{"formula": "bare Mo(110)", "case": "Cl atom (in Cl3OW; bonded to W, and to 2 Mo of the surface) of reacted WOCl4 (split into Cl3OW (on Mo) and Cl (on Mo)), coverage 0.89 per nm²", "xc": "RPBE ΔSCF on r2SCAN+rVV10 geometries", "remark": "not checked against measurements; other products may be lower", "core-level Cl 2p3/2 binding-energy shift (relative to Cl bonded to W in gaseous WOCl4, after adding the adsorbate-free surface's work function) [eV]": -1.68}
{"formula": "niobium disilicide", "sg": "P6222", "case": "Ru hopping between interstitial positions", "xc": "PBEsol on r2SCAN geometries", "remark": "not checked against measurements", "migration barrier (along [001]) [eV]": 1.73, "migration barrier (in all three dimensions) [eV]": 1.80, "solution energy at the highest saddle (against bulk Ru) [eV]": 4.37}
{"formula": "a free-standing (0001) film of 10 cation layers cut from wurtzite (P63mc) ZnO", "case": "2×2 cell, with 1 × (O²⁻ added on the positive face and O²⁻ taken off on the negative face) per 36 Å² cell", "xc": "r2SCAN+rVV10", "remark": "not checked against measurements; the relaxation didn't fully converge", "mean bond length in cation layer 1 (counted from the polarization's positive face) [Å]": 1.987, "mean bond length in cation layer 2 (counted from the polarization's positive face) [Å]": 1.977, "mean bond length in cation layer 3 (counted from the polarization's positive face) [Å]": 1.971, "mean bond length in cation layer 4 (counted from the polarization's positive face) [Å]": 1.970, "mean bond length in cation layer 5 (counted from the polarization's positive face) [Å]": 1.970, "mean bond length in cation layer 6 (counted from the polarization's positive face) [Å]": 1.970}
{"formula": "wurtzite BeO", "sg": "P63mc", "case": "C on Be's site, charge -2, C relaxed off the site, like an interstitial beside a vacancy, no free-carrier scattering, 1e20 defects/cm³", "xc": "r2SCAN + T-matrix and Boltzmann transport", "remark": "this method missed its lab check on dopants that give free carriers; the defect's scattering is probably a little low", "mean phonon-defect scattering rate from the force-constant change alone (3 THz) [ns⁻¹]": 4.8, "mean phonon-defect scattering rate from the force-constant change alone (4 THz) [ns⁻¹]": 24, "mean phonon-defect scattering rate from the force-constant change alone (6 THz) [ns⁻¹]": 250, "mean phonon-defect scattering rate from the force-constant change alone (8 THz) [ns⁻¹]": 210, "mean phonon-defect scattering rate from the force-constant change alone (12 THz) [ns⁻¹]": 200, "mean phonon-defect scattering rate from the force-constant change alone (16 THz) [ns⁻¹]": 210}
{"formula": "non-polar orthorhombic (Pbcn) Hf0.5Zr0.5O2 with Y on 6.25% of the cation sites and W on 3.12% of the cation sites", "case": "stress-free, one quasi-random Zr15Hf14Y2WO64 cell", "xc": "HSE06 on r2SCAN+rVV10 geometries", "remark": "not checked against measurements", "highest filled level relative to the polar Pca21 phase's (aligned at the anions) [eV]": -0.33, "lowest empty level relative to the polar Pca21 phase's (aligned at the anions) [eV]": 0.23}
{"formula": "SiH2I2* → SiH2I* + I* on Si-terminated PtSi(011) (b < a < c) with 15.8 Si nm⁻² preadsorbed", "case": "surface cell area 1.58 nm²", "xc": "harmonic transition-state theory on RPBE//rev-vdW-DF2", "remark": "the search may have missed a lower arrangement of the layer; the reactant is unbound in this method, so this means little", "log10 of the forward rate constant in s⁻¹ (200 °C)": 8.7, "log10 of the forward rate constant in s⁻¹ (300 °C)": 9.3, "log10 of the forward rate constant in s⁻¹ (400 °C)": 9.7}
{"formula": "reaction Ru(cyclo[CH2CHCHCHCHCH])(cymene)* → Ru(cymene)* + cyclo[CH2CHCHCHCHCH]* on Ru(10-11)", "case": "cymene: p-cymene", "xc": "optB88-vdW//rev-vdW-DF2", "remark": "the same calculation in rev-vdW-DF2 missed its lab check; an adsorbate's ring lies on the surface, and has nearly left its metal; only an estimate, as no saddle converged", "activation barrier from the adsorbed reactant [eV]": 0.07}
{"formula": "tungsten", "sg": "Im-3m", "case": "ordered Mo-for-W substitution (1 per 16 W sites), W15Mo (Pm-3m), neutral cell, [100] uniaxial tension with lateral and shear stresses relaxed", "xc": "PBEsol", "true tensile stress (at 1% tensile strain) [GPa]": 4.01, "true tensile stress (at 2.5% tensile strain) [GPa]": 9.58, "true tensile stress (at 5% tensile strain) [GPa]": 18.1, "true tensile stress (at 7.5% tensile strain) [GPa]": 24.8, "true tensile stress (at 10% tensile strain) [GPa]": 28.6, "true tensile stress (at 12.5% tensile strain) [GPa]": 29.7}
{"formula": "vitreous Y2O3", "case": "one Ar atom, single-cell bottleneck, center-to-nearest-atom distance 1.89 Å in the pristine glass, closest approach 2.43 Å between Ar and O, evaluated at the transition state", "xc": "r2SCAN+rVV10", "remark": "a learned potential made the glass; bonds of the glass change; the gas only turns or shifts at the saddle; the barrier is only a lower bound for its path; a lower path may be missing", "Bader charge of Ar [e]": -0.07, "largest displacement of an atom of the glass [Å]": 0.85, "strain energy of the glass [eV]": 1.80, "strain energy that stays once the gas is removed [eV]": 0.06}
{"formula": "vitreous GeSe", "case": "reaction Ge-Se + NH3 → Ge-NH2 + H-Se of one molecule with one Ge-Se bond, at one 2.4 Å bond picked as typical, with the attacked Ge bonded to 2 Se and 2 Ge, and the leaving Se to 2 Ge at an angle of 94° to the bond, with the molecule beside it, before it reacts", "xc": "r2SCAN+rVV10", "remark": "a learned potential made the glass; other bonds change too", "Bader charge of the attacked Ge [e]": 0.51, "Bader charge of the leaving Se [e]": -0.63, "Bader charge of the molecule's N [e]": -1.22, "Bader charge of the transferred H [e]": 0.39}
{"formula": "Ir(111) (clean surface)", "case": "N atom (in C2H6N; bonded to 2 C, and to 2 Ir of the surface) of the adsorbed product of the step Ti(NMe2)3* → Ti(NMe2)2* + NMe2* (earlier: Ti(NMe2)4 dissociates at its bond to NMe2), coverage 0.98 × 10¹⁴ cm⁻²", "xc": "RPBE ΔSCF on r2SCAN+rVV10 geometries", "remark": "its lab check passed, but had no case like this; the product may have lower forms", "core-level N 1s binding energy (from the Fermi level, calibrated to one measured line) [eV]": 398.76}
{"formula": "amorphous indium gallium zinc oxide with an atomic ratio of In:Ga:Zn = 2:1:2", "case": "O atom (neighbours Zn at 1.93 Å (which has 4 O), In at 2.09 Å (5 O), In at 2.09 Å (5 O), In at 2.41 Å (6 O)), quenched sample no. 2, free of defects, convolved with a 1 eV broadening function, energies calibrated on the observed peak of ZnO", "xc": "r2SCAN with a full core hole", "remark": "not checked against measurements; a learned potential made the glass", "peak cross-section of the O K-edge absorption (1st of 4 peaks) [Mb]": 0.75, "peak cross-section of the O K-edge absorption (2nd of 4 peaks) [Mb]": 0.78, "peak cross-section of the O K-edge absorption (3rd of 4 peaks) [Mb]": 0.77, "peak cross-section of the O K-edge absorption (4th of 4 peaks) [Mb]": 0.45}
{"formula": "ditantalum nitride", "sg": "P-31m", "case": "P in an interstitial position, energetically preferred kick-out site, P on the N site with the N atom pushed off-lattice, P coordinated by 6 Ta, P2 molecule as P source", "xc": "RPBE on rescaled r2SCAN geometries", "remark": "not checked against measurements; the lowest interstitial has a host atom off its site, which may take a high barrier to reach; in the undisturbed crystal it would dissolve less, bind to vacancies more strongly and perhaps move faster", "solution energy (without zero-point energy) [eV]": 1.67, "solution energy (with zero-point energy from r2SCAN) [eV]": 1.74}
{"formula": "hydroxylated monoclinic HfO2(-111), with 2.3 terminal OH and 2.3 bridging OH per nm²", "case": "band of the antisymmetric C-H stretch of CH3 bonded to C (3 modes per cell) at the reacting site after the step O-H* + AlEt3 → O-AlEt2* + C2H6, 1.3 nm² cell", "xc": "rev-vdW-DF2", "remark": "such values missed their lab check in r2SCAN+rVV10; the product may have lower forms", "harmonic wavenumber (intensity-weighted mean) [cm-1]": 2962}
{"formula": "SiH3 adsorbed on a silicon-terminated Mo3Si(110) slab precovered with 4.4 chlorine atoms per nm²", "case": "surface cell area 1.35 nm²", "xc": "rev-vdW-DF2", "remark": "this method missed its lab check on clean surfaces", "formation energy (against SiH4(g) and H2(g)) [eV]": -1.34, "change in adsorption energy from the clean surface (positive if weaker) [eV]": -0.16}
{"formula": "Ge (Fd-3m) doped with 0.781 at.% substitutional Mg (3.4×10²⁰ cm⁻³)", "case": "regularly spaced neutral dopants, constrained to the pristine r2SCAN cell, no SO coupling, CBM assigned to the L point", "xc": "TASK on r2SCAN geometries", "remark": "not checked against measurements", "shift of the valence band edge on doping (aligned at the host's cores) [eV]": 0.150, "spectral weight kept by the valence band edge [%]": 83, "share of the valence band edge on Mg [%]": 1.0, "shift of the conduction band edge on doping (aligned at the host's cores) [eV]": 0.040, "spectral weight kept by the conduction band edge [%]": 95, "share of the conduction band edge on Mg [%]": 0.0}